Calculated properties

GGA-PBEsol predicts that V lattice sites left vacant at random in VSi2 [P6222] (17% of V sites, equivalent to 5.8 per 100 total lattice sites) has a shortest distance from V to the nearest V of 3.02 Å, a shortest distance from V to the nearest Si of 2.39 Å and a shortest distance from Si to the nearest Si of 2.38 Å.